DFT results

* cubic Ti3Sb, neutral H interstitial (H_i), 32-atom supercell, Ti-rich conditions: PBEsol formation enthalpy -0.74 eV
* zinc-blende GaAs (space group F-43m), neutral Ga-on-As antisite, 32-atom cell, Ga-rich: PBEsol formation enthalpy 1.47 eV
* Si5C2Ge3 (space group Cm), neutral C vacancy (V_C) (site 1 of 2), 30-atom simulation cell, with respect to the elemental phases: SevenNet-l3i5 (machine-learned potential) (remark: doubtful: it relaxed to a cell whose proportions differ from the given one's by over 8%) formation enthalpy 1.47 eV
* In3GaP2As2 (space group Pmm2), neutral As vacancy (next to 4 In), 32-atom cell, from the pure elements: r2SCAN (remark: doubtful: it includes the strain energy of another functional's geometry) formation enthalpy 2.56 eV
* Al3GaP3As (space group Pmm2), neutral Ga vacancy (V_Ga), 32-atom simulation cell, with respect to the elemental phases: MACE-MPA-0 (machine-learned potential) formation enthalpy 3.42 eV
* AlGaIn2O6 (space group P-6m2), neutral O vacancy (V_O) (next to 3 Ga), 30-atom simulation cell, with respect to the elemental phases: PBE+D3(BJ) (remark: doubtful: it includes the strain energy of another functional's geometry) formation enthalpy 4.21 eV
* C15 Cu2Mg, neutral Cu vacancy (V_Cu), 24-atom supercell, Cu-rich conditions: r2SCAN formation enthalpy 1.24 eV
* Al2GaInO6 (space group R3), neutral Al vacancy (V_Al) (site 1 of 2), 40-atom simulation cell, with respect to the elemental phases: PBE+D3(BJ) (remark: doubtful: it includes the strain energy of another functional's geometry) formation enthalpy 12.12 eV
* C15 Al2Sc (space group Fd-3m), neutral Al-on-Sc antisite (Al_Sc), 24-atom supercell, Sc-rich conditions: WC (remark: doubtful: it includes the strain energy of another functional's geometry) formation enthalpy 2.48 eV
* SiGe (space group Pmma), neutral Si-on-Ge antisite, under -1.2% of biaxial strain in the (100) plane ({110} on the underlying cubic axes), 32-atom cell, Si-rich: PBEsol formation enthalpy 0.01 eV
* Ge9Si7 (space group Pm), neutral Ge vacancy (V_Ge) (site 8 of 9), 32-atom supercell, Ge-rich conditions: PBE (remark: doubtful: it includes the strain energy of another functional's geometry) formation enthalpy 2.12 eV
* half-Heusler NiLuSb (space group F-43m), neutral Ni vacancy (V_Ni), 24-atom simulation cell, with respect to the elemental phases: PET-OMat-S (machine-learned potential) formation enthalpy 0.80 eV
* FeKSe2 (space group C2/c), neutral Se vacancy (V_Se), 32-atom simulation cell, with respect to the elemental phases: PBEsol formation enthalpy 2.10 eV
* W3NbSe8 (space group Pmm2), neutral Se vacancy (V_Se) (site 1 of 4), 24-atom simulation cell, with respect to the elemental phases: rev-vdW-DF2 formation enthalpy 3.29 eV
* Ga3AlSb4 (space group Pmm2), neutral Ga vacancy (site 2 of 2), 32-atom cell, from the pure elements: PET-OMat-S+D3(BJ) (machine-learned potential) formation enthalpy 1.93 eV
* WSiC2 (space group P63mc), neutral W vacancy (V_W), 32-atom simulation cell, with respect to the elemental phases: LAK (remark: doubtful: it includes the strain energy of another functional's geometry) formation enthalpy 1.46 eV
* Zn2CaSb2 (space group P-3m1), neutral Zn vacancy (V_Zn), 30-atom simulation cell, with respect to the elemental phases: PBEsol formation enthalpy 0.91 eV
* Ba3SSe2 (space group P-6m2), neutral Se interstitial (Se_i), 36-atom simulation cell, with respect to the elemental phases: RPBE (remark: doubtful: it includes the strain energy of another functional's geometry) formation enthalpy 0.84 eV
* Zn3SSeTe (space group P3m1), neutral S-on-Se antisite, 24-atom cell, from the pure elements: PBE (remark: doubtful: it includes the strain energy of another functional's geometry) formation enthalpy -0.24 eV
* body-centered cubic V, neutral vanadium interstitial, 32-atom simulation cell, with respect to the elemental phases: r2SCAN (remark: doubtful) formation enthalpy 3.90 eV
* Al2InAs2P (space group P3m1), neutral P-on-As antisite (P_As) (next to 3 Al and 1 In), 54-atom simulation cell, with respect to the elemental phases: PET-OMat-S (machine-learned potential) formation enthalpy -0.14 eV
* Al2GaSb3 (space group P3m1), neutral Ga-on-Al antisite (Ga_Al) (site 2 of 2), 24-atom simulation cell, with respect to the elemental phases: PET-OMat-S (machine-learned potential) formation enthalpy 0.02 eV
* GaIn3P4 (space group P3m1), neutral P vacancy (V_P) (site 3 of 8), 48-atom simulation cell, with respect to the elemental phases: r2SCAN formation enthalpy 3.56 eV
* Zr4Hf (space group P-6m2), neutral Zr-on-Hf antisite (Zr_Hf), 40-atom supercell, Hf-rich conditions: SevenNet-l3i5 (machine-learned potential) formation enthalpy -0.04 eV
* WTaS2Se2 (space group P3m1), neutral Ta vacancy (V_Ta), 24-atom simulation cell, with respect to the elemental phases: SevenNet-l3i5 (machine-learned potential) (remark: doubtful: it includes the strain energy of another functional's geometry) formation enthalpy 4.34 eV
* PtSnSSe3 (space group P3m1), neutral Sn-on-Se antisite (Sn_Se) (site 3 of 3), 24-atom simulation cell, with respect to the elemental phases: r2SCAN (remark: doubtful: it includes the strain energy of another functional's geometry) formation enthalpy 0.66 eV
* ZrHfCN (space group P3m1), neutral N vacancy (V_N), 36-atom simulation cell, with respect to the elemental phases: PBEsol formation enthalpy 2.62 eV
* CuInY2 (space group P4/mmm), neutral Cu-on-In antisite (Cu_In), 32-atom simulation cell, with respect to the elemental phases: MACE-MPA-0 (machine-learned potential) formation enthalpy 0.40 eV
* Ti2AlCuO6 (space group R3), neutral Cu vacancy (V_Cu), 40-atom simulation cell, with respect to the elemental phases: PBEsol formation enthalpy -0.26 eV
* w-AlN, neutral N interstitial (N_i), N-rich chemical potentials, 36 atoms per supercell, biaxial ε∥ = -0.5% in (0001): MACE-MPA-0+D3(BJ) (machine-learned potential) formation enthalpy 3.92 eV
* KPd2O3 (space group R-3m), neutral K vacancy, 24-atom cell, from the pure elements: PBE (remark: doubtful: it includes the strain energy of another functional's geometry) formation enthalpy 2.74 eV
* CdPbTe2 (space group R-3m), neutral Pb-on-Cd antisite (Pb_Cd), 28-atom simulation cell, with respect to the elemental phases: LDA formation enthalpy -0.14 eV